First-principles data

With r2SCAN+SOC, we obtain for monoclinic Ca4Cu3AuGa2 (space group Cm) a D(E) averaged from about 0.2 eV below to about 0.2 eV above E_F of 0.455 states/eV per atom.

With PBEsol, we obtain for D019 WCo3 (space group P63/mmc) a D(E) averaged from about 0.2 eV below to about 0.2 eV above E_F of 0.757 states/eV per atom, a spin polarisation of the electronic states near the Fermi level of -1.82 % and a maximum local spin moment of 0.308 μB.

With PBEsol, we obtain for HfSnSe2Te2 (space group C2/m) a D(E) averaged from about 0.2 eV below to about 0.2 eV above E_F of 0.411 states/eV per atom.

With PBEsol, we obtain for tetragonal Zr2NbAu (space group P4/mmm) a D(E) averaged from about 0.2 eV below to about 0.2 eV above E_F of 1.007 states/eV per atom, a G_VRH of 40.65 GPa, a Hill-averaged Young's modulus of 111.2 GPa, a C11 of 175.2 GPa, a C12 of 140.1 GPa and a C13 of 114.4 GPa.

Calculations on CuNiIn3 (space group P3m1) with LDA yield a D(E) averaged from about 0.2 eV below to about 0.2 eV above E_F of 0.204 states/eV per atom.

With rMS-RPBEl, we obtain for hexagonal Ge2Si3 (space group P6_3/mmc) a D(E) averaged from about 0.2 eV below to about 0.2 eV above E_F of 0.349 states/eV per atom.

Calculations on Sc2TiAlO (space group P4/mmm) with TM yield a D(E) averaged from about 0.2 eV below to about 0.2 eV above E_F of 0.719 states/eV per atom.

Calculations on orthorhombic TaNb3Ni2 (space group Amm2) (-2.4% (100) biaxial strain, out-of-plane dimension fixed) with vdW-DF2 yield a D(E) averaged from about 0.2 eV below to about 0.2 eV above E_F of 0.773 states/eV per atom.

Calculations on tetragonal Ta2Mo3 (space group I4/mmm) with PBEsol yield a D(E) averaged from about 0.2 eV below to about 0.2 eV above E_F of 0.534 states/eV per atom, a G_VRH of 107.4 GPa, a Hill-averaged Young's modulus of 282.5 GPa, a C11 of 452.0 GPa, a C12 of 153.5 GPa and a C13 of 159.5 GPa.

With rev-vdW-DF2, we obtain for hexagonal Pt3Pd3Ge2Si (space group P-6) a D(E) averaged from about 0.2 eV below to about 0.2 eV above E_F of 0.201 states/eV per atom.

Calculations on trigonal TiTa2WN4 (space group P3m1) with LDA (VWN) yield a D(E) averaged from about 0.2 eV below to about 0.2 eV above E_F of 0.270 states/eV per atom.

Calculations on tetragonal Ca4PdZn (space group P4/mmm) with HSE06 yield a D(E) averaged from about 0.2 eV below to about 0.2 eV above E_F of 0.599 states/eV per atom.

With r²SCAN, we obtain for tetragonal Sr2CaAl (space group P4/mmm) a D(E) averaged from about 0.2 eV below to about 0.2 eV above E_F of 0.738 states/eV per atom, a mean magnitude of the group velocity on the Fermi surface of 3.927 10⁵ m/s, a ħω_p (directional average) of 3.450 eV, a free-carrier plasma energy in the ab plane of 3.302 eV, an intraband plasma energy for polarisation parallel to the c axis of 3.729 eV and a direction-averaged ρλ of 20.52 10⁻¹⁶ Ω m².

Calculations on tetragonal NbF4 (niobium tetrafluoride) (space group I4/mmm) (uniaxial strain ε = -1% along [100]) with vdW-DF2 yield a D(E) averaged from about 0.2 eV below to about 0.2 eV above E_F of 0.627 states/eV per atom, an energy relative to the unstrained structure of 1.503 meV/atom and a tension-positive uniaxial stress of -2.639 GPa.

Calculations on trigonal In2SnSTe2 (space group P3m1) with HSE06 yield a D(E) averaged from about 0.2 eV below to about 0.2 eV above E_F of 0.057 states/eV per atom, a G_VRH of 13.12 GPa, a Hill-averaged Young's modulus of 34.49 GPa, a C11 of 61.28 GPa, a C12 of 33.59 GPa and a C13 of 22.30 GPa.

Calculations on hexagonal Au5Ag (space group P-62m) (applied [0001]–[11-20] shear of +1.5%) with HSE06 yield a D(E) averaged from about 0.2 eV below to about 0.2 eV above E_F of 0.239 states/eV per atom, an energy relative to the unstrained structure of 0.333 meV/atom and a tangential stress of 0.388 GPa.

With PBEsol, we obtain for orthorhombic CaAlSi (space group Cmcm) a D(E) averaged from about 0.2 eV below to about 0.2 eV above E_F of 0.459 states/eV per atom, a G_VRH of 42.66 GPa, a Hill-averaged Young's modulus of 105.1 GPa, a ħω_p (directional average) of 4.542 eV, a direction-averaged ρλ of 15.07 10⁻¹⁶ Ω m² and a ν (Hill average) of 0.232.

With r2SCAN+D3(BJ), we obtain for TaPtSe3Te (space group Cm) (-3.6% biaxial strain in the (100) plane) (remark: doubtful: the average over energy may be far from the value at the Fermi level itself, and can even change the other way) a D(E) averaged from about 0.2 eV below to about 0.2 eV above E_F of 0.559 states/eV per atom.

Calculations on orthorhombic Sr2CuO3 (distrontium cuprate) (space group Immm) (ε_biax = +2.4% in the (001) plane) with HSE06 yield a D(E) averaged from about 0.2 eV below to about 0.2 eV above E_F of 0.086 states/eV per atom, an energy relative to the unstrained structure of 8.538 meV/atom and a mean in-plane stress σ_∥ (positive = tensile) of 3.750 GPa.

Calculations on monoclinic Ti4Mo (space group C2/m) with LDA yield a D(E) averaged from about 0.2 eV below to about 0.2 eV above E_F of 1.395 states/eV per atom.

Calculations on monoclinic Ba2N2Br (space group C2/c) with LDA yield a D(E) averaged from about 0.2 eV below to about 0.2 eV above E_F of 0.482 states/eV per atom.

With BLYP, we obtain for cubic La2NiZn (space group Fm-3m) (in the Y2NiZn lattice) a D(E) averaged from about 0.2 eV below to about 0.2 eV above E_F of 0.928 states/eV per atom, a mean magnitude of the group velocity on the Fermi surface of 3.959 10⁵ m/s and a maximum local spin moment of 0.000 μB.

Calculations on Zn4N2BrI (space group R-3m) with r²SCAN yield a D(E) averaged from about 0.2 eV below to about 0.2 eV above E_F of 0.085 states/eV per atom.

With HSE06, we obtain for tetragonal Zr4W (space group I4/m) a D(E) averaged from about 0.2 eV below to about 0.2 eV above E_F of 0.922 states/eV per atom.

Calculations on trigonal Ti6O (space group P-31m) with WC yield a D(E) averaged from about 0.2 eV below to about 0.2 eV above E_F of 0.774 states/eV per atom.

With optB88-vdW, we obtain for rhombohedral BaPd2Ge (space group R-3m) a D(E) averaged from about 0.2 eV below to about 0.2 eV above E_F of 0.616 states/eV per atom.

With PBEsol, we obtain for IrIn2 (space group C2/m) (+4.5% biaxial strain in the (001) plane, other dimensions held) a D(E) averaged from about 0.2 eV below to about 0.2 eV above E_F of 0.501 states/eV per atom, an energy relative to the unstrained structure of 53.61 meV/atom and a mean in-plane stress σ_∥ (positive = tensile) of 8.293 GPa.

With PBEsol, we obtain for tetragonal TiCr5Ga2 (space group P-4m2) a D(E) averaged from about 0.2 eV below to about 0.2 eV above E_F of 0.786 states/eV per atom, a G_VRH of 93.09 GPa, a Hill-averaged Young's modulus of 243.7 GPa, a C11 of 377.6 GPa, a C12 of 103.9 GPa and a C13 of 151.6 GPa.

Calculations on tetragonal Lu2WMo (space group P4mm) with r2SCAN+SOC yield a D(E) averaged from about 0.2 eV below to about 0.2 eV above E_F of 0.769 states/eV per atom and a mean magnitude of the group velocity on the Fermi surface of 3.647 10⁵ m/s.

With OFR2, we obtain for CdIr2Sn2 (space group P-3m1) (+3% biaxial strain in the (0001) plane) a D(E) averaged from about 0.2 eV below to about 0.2 eV above E_F of 0.502 states/eV per atom, an energy relative to the unstrained structure of 18.21 meV/atom and a mean in-plane stress σ_∥ (positive = tensile) of 5.119 GPa.

Calculations on hexagonal MgAgBi (space group P6_3mc) with vdW-DF-cx+U yield a D(E) averaged from about 0.2 eV below to about 0.2 eV above E_F of 0.236 states/eV per atom.

Calculations on trigonal barium disilicide with HSE06 yield a D(E) averaged from about 0.2 eV below to about 0.2 eV above E_F of 0.184 states/eV per atom and a mean magnitude of the group velocity on the Fermi surface of 6.833 10⁵ m/s.